{"compound": "In2AlNAs2", "space_group": "P3m1, no. 156", "method": "DFT-HSE06", "Debye temperature from elastic constants [K]": 294.2}